Calculated properties

We ran LC-ωPBE-D3(BJ)/SMD//B3LYP-D4 on the wet-chemical oxidation of the Ge-Si bond in SiGe (GeH2(SiH3)-SiH3 cluster) by aqueous H2O2 containing H3O⁺ (3 additional explicit water molecules, 1 M preassociated etchant, single-step oxidation) (remark: this method missed its lab check; the change with temperature is unreliable; ωB97M-V's barriers for Ge and SiGe are far above those from measured etch rates) and found that its log10(k_Eyring/s⁻¹) per bond at 80 °C with 1 mol/L pre-associated etchant is -10.2.
When a single Ir dopant replacing a host atom 4.6 Å under the W(100) surface is calculated with rev-vdW-DF2, the vertical offset of Ir above the highest atoms of the clean substrate is -4.67 Å, the off-site relaxation distance of iridium is 0.03 Å, the r(Ir–nearest W) is 2.75 Å, the Bader charge on Ir is -1.15 e and the maximum displacement of the host atoms is 0.05 Å.
When the recoil ejection of Ga(OH) from the surface of (10-10) surface of GaN with one OH bonded to each surface Ga and one H bonded to each surface N (single trajectory, recoil energy 12.06 eV, whole Ga(OH) group kicked along the outward surface normal, 3 Ga–N bonds to the surface, group's Ga atom 2.15 Å below the topmost atom, 0.99 nm² cell, 0 K) is calculated with r2SCAN molecular dynamics, the attractive force drawing Ga(OH) back to the surface after 139.3 fs is -0.18 eV/Å.
When substitutional N on an O site with added H near the amorphous HfO2/amorphous In2O3 interface (within non-crystalline In2O3, 2.3 Å from interface no. 1) is calculated with HSE06 (remark: one site in one model; the passivant doesn't stay bonded at the defect), the M_tot (spin) for charge state +3 is 1 μ_B and the largest atomic Hirshfeld spin population, on N, charge state +3 is 0.54 μ_B.
We ran r2SCAN on a Zn atom (bonded to 4 O; 3.96 Å from the defect) at an O vacancy (charge 0; the missing O was bonded to 2 In, 1 Ga and 1 Zn; nearest metals In at 1.7 Å, Zn at 1.9 Å, Ga at 2.1 Å, In at 2.7 Å and Zn at 3.7 Å) in a-In–Ga–Zn–O with cation ratio In:Ga:Zn = 2:1:3 (remark: not checked against measurements; a learned potential made the glass; with the core hole its sign may differ) and found that its initial-state Zn 1s core-level binding energy shift relative to the Zn average in the defect-free film is 0.28 eV and its initial-state Zn 1s core-level binding energy shift relative to the same atom in the defect-free structure is 0.09 eV.
When Ga_As defect close to the pseudomorphic In0.5Ga0.5As-on-InP(001) interface (at a depth of 9.6 Å in the In0.5Ga0.5As from interface 2, with 2 Ga + 2 In as nearest neighbors) is calculated with HSE06 (remark: one site in one model; this method missed its lab check), the thermodynamic charge transition level ε(0/-1) referenced to the In0.5Ga0.5As valence band maximum is 0.46 eV, the E_c − E(0/-1), In0.5Ga0.5As is 0.05 eV, the thermodynamic charge transition level ε(0/-1) referenced to the InP valence band maximum is 0.93 eV and the E_c − E(0/-1), InP is 0.40 eV.
We ran r2SCAN+rVV10 on SiH2Cl2 adsorbed at the bare WC(0001) surface terminated by W atoms (coverage 1.14 per nm², reacted: split into SiH2 (on W) and 2 × Cl (on W), 2 Si-Cl bonds opened) (remark: this method missed its lab check; other products may be lower) and found that its reactive adsorption energy from the gas (negative if exothermic) is -4.76 eV.
We ran rev-vdW-DF2 on [CH3][N]1[Si]2[N]([CH3])[C]12[CH3] adsorbed on Ni(111) (remark: this method missed its lab check) and found that its formation energy relative to CH4(g), NH3(g), SiH4(g) and H2(g) is 1.99 eV.
When the transition state of the gas-phase protolysis Ta(CH3)3ClI + HI → Ta(CH3)3I2 + HCl (singlet path) is calculated with ωB97X-D3(BJ), the imaginary frequency magnitude is 385 cm-1 and the Hirshfeld charge of the first reactant fragment is -0.04 e.
When Hf(NH3)F3* → Hf(NH2)F3* + H* on Hf/N-terminated HfN(100) is calculated with harmonic transition-state theory on rev-vdW-DF2 (remark: this method missed its lab check on barriers; the barrier may be too low, as DFT didn't follow the whole path), the log10 of the forward rate coefficient in s⁻¹ at 200 °C is 12.3, the log10 of the forward rate coefficient in s⁻¹ at 300 °C is 12.3, the log10 of the forward rate coefficient in s⁻¹ at 400 °C is 12.3 and the log₁₀(k_−1/s⁻¹), reverse step, per site with θ = 1 for each reacting adsorbate, T = 300 °C is -0.9.
We ran r2SCAN+rVV10 on a shorted capacitor of polar (Pca21) Hf0.5Zr0.5O2 (001) between TaC(110) electrodes (8 cation planes thick, ordered alloy, rock-salt TaC strained to fit the film, abrupt single-domain model, polarization counted from cubic fluorite, planes counted from the interface that the polarization points away from) (remark: not checked against measurements) and found that its DOS at the Fermi level in cation layer 7 is 0.0046 per eV per cation and its DOS at the Fermi level in cation layer 8 is 0.084 per eV per cation.
When a 6-atom Cu cluster on bare Si(100), with buckled dimers (p(2×2)) (lowest form found, unreacted with the surface) is calculated with r2SCAN+rVV10 (remark: this method missed its lab check; may include a change of the surface itself; an atom lies within the surface; includes the cost of raising sunken adatoms to the surface; the intact adatom is only metastable; rests on an intact structure that is metastable against reacting with the surface), the detachment energy of one atom to an isolated adatom is 0.33 eV.